Computed values

Formula  Space group  Case  measured  Method  Remark  Result
Sr2SnS3  C2/c  -  -  r2SCAN  -  E_f -1.76 eV atom⁻¹
KBa4Bi3O (potassium barium bismuth oxide)  I4/mcm  neutral vacancy on the barium sublattice (V_Ba) (site 2 of 2), 36-atom supercell  -  TM  doubtful: the moment doesn't fit the electron count, so bands are partly filled on this k-mesh  calculated largest eigenvalue gap in the neighborhood of the Fermi level 0.609 eV; calculated energy gap between occupied and unoccupied states 0.000 eV
NiSnO3  R3c  Cu substituting for Ni, 1 in 8  -  PBEsol  -  net spin magnetisation per cell 0.926 μ_B; maximum local spin moment 1.388 μ_B
Sr2CaPd4Sb3 (strontium calcium palladium antimonide)  C222  indium-on-palladium substitution (In_Pd) (site 2 of 3), on 1 of 12 sublattice sites  -  r²SCAN+D3(BJ)  -  electronic density of states near the Fermi level (within about 0.4 eV) 0.381 states/eV per atom
Pb2FeBiO6 (lead iron bismuth oxide)  C2/m  (010) surface plane, slab thickness = 8.5 Å  -  LDA  not the ground state  CBM depth below vacuum 5.23 eV
Mg-Ti-Au-Ag compound MgTiAuAg  F-43m  (110) surface plane, slab thickness = 11.4 Å  -  LDA  doubtful: it includes the strain energy of another functional's geometry  specific surface energy 1.46 J/m2
Mg-Sc-Ni compound MgScNi  P4/mmm  (101) surface plane, slab thickness = 9.1 Å  -  HSE06  -  electronic density of states near the Fermi level (within about 0.2 eV) 0.537 states/eV per atom
In5Ga3Te2Se6  P1  Cd substituting for In (site 1 of 5), 1 in 10  -  optPBE-vdW  doubtful: it includes the strain energy of another functional's geometry  ΔE_sub 0.62 eV
Sb2Te5  -  neutral Sb vacancy in a sheet, 35-atom cell  -  PBEsol  -  E_vac − EF 4.33 eV
H3SBr  R3m  -  -  rev-vdW-DF2  -  average volume per atom 15.0 Å^3/atom
Ge3Si  R-3  neutral vacancy on the germanium sublattice (V_Ge), silicon-rich, 64 atoms/cell  -  PBEsol  -  formation energy 0.97 eV
Zr-Ta-Nb compound ZrTa5Nb4  P4/mmm  (101) surface plane, slab thickness = 9.7 Å  -  PBEsol  -  E_vac − EF 3.80 eV
HfSnPtS6 (hafnium tin platinum sulfide)  -  bismuth-on-platinum substitution (Bi_Pt) in a sheet, on 1 of 4 sublattice sites  -  PBEsol  doubtful  E_vac − EF 6.28 eV
InAl4As2Sb3  Cm  -  -  r²SCAN+SOC  -  electron band mass 0.27 m0
AgHg2I5 (silver mercury iodide)  P1  -  -  optB88-vdW  -  calculated largest eigenvalue gap in the neighborhood of the Fermi level 1.723 eV; calculated energy gap between occupied and unoccupied states 1.723 eV
(110)-oriented cubic BAs surface  -  slab thickness = 6.8 Å  bulk BAs (F-43m): smallest direct gap 4.12 eV (298 K, ellipsometry)  HSE06@PBE  -  calculated smallest valence-to-conduction band gap at the same k-point 2.420 eV
KCa2O6I  R3  neutral Ca-on-I antisite, 40-atom cell  -  PBEsol  -  net spin magnetisation per cell 5 μ_B; maximum local spin moment 1.039 μ_B
Sr5Si4  C2/m  (010) surface, 7.2 Å film  -  HSE06  doubtful: it includes the strain energy of another functional's geometry  specific surface energy 0.89 J/m2
Hf3ZrC3N  Cm  neutral vacancy on the nitrogen sublattice (V_N) (next to 3 Hf and 3 Zr), vs. pure elements, 48 atoms/cell  -  BLYP  doubtful: it includes the strain energy of another functional's geometry  formation energy 3.50 eV
(100)-oriented InAl2NP2 surface  Imm2  slab thickness = 7.5 Å  -  LDA  -  ionization energy 5.76 eV
InAlBSb3  Imm2  (010) surface, 6.2 Å film  -  HISS  doubtful: this k-mesh is coarse for a metal  E_vac − EF 4.74 eV
TaWMo4Al2  R-3m  (11-20) surface, 6.6 Å film  -  HSE06  -  calculated bandgap 0.00 eV
In3Se2S2  R3m  neutral In interstitial, 28-atom cell, from the pure elements  -  HSE06  doubtful: it includes the strain energy of another functional's geometry  formation energy -0.25 eV
trigonal BaSi2  P-3m1  -  -  r²SCAN-L  -  electronic density of states near the Fermi level (within about 0.4 eV) 0.295 states/eV per atom
Fe2TiO5 (iron titanium oxide)  C2/c  -  -  PBEsol  -  maximum local spin moment 3.390 μ_B
RbInMo2O8 (rubidium indium molybdenum oxide)  P-3m1  sulfur-on-oxygen substitution (S_O) (1-fold site), on 1 of 24 sublattice sites  -  DD-PBE0  -  calculated largest eigenvalue gap in the neighborhood of the Fermi level 5.840 eV; calculated energy gap between occupied and unoccupied states 5.840 eV
Cs2LiMnH6  P-3  -  -  r²SCANh  -  calculated energy gap between occupied and unoccupied states 2.054 eV; maximum local spin moment 2.117 μ_B
(11-20)-oriented Ti3NbC2N2 surface  R3m  slab thickness = 7.6 Å  -  PBEsol  -  E_vac − EF 3.55 eV
GeBi4STe6  P-3m1  -  -  r²SCAN+rVV10  -  unit-cell parameter a 4.303 Å; cell length c 24.09 Å
Rh-Pt-Ni-Ga compound RhPtNiGa  F-43m  -  -  HSE06  doubtful: the cells may be in different spin or electronic states, so their differences needn't come from the stated change  magnetic moment per atom 0.33 μB/atom
PdNi5Se8 (palladium nickel selenide)  I-4m2  neutral vacancy on the selenium sublattice (V_Se) (next to 4 Ni), 28-atom supercell  -  rVV10  -  electronic density of states near the Fermi level (within about 0.4 eV) 0.583 states/eV per atom
Ba4CaF10 (barium calcium fluoride)  I4/m  (101) surface plane, slab thickness = 10.2 Å  -  LDA  -  calculated bandgap 5.83 eV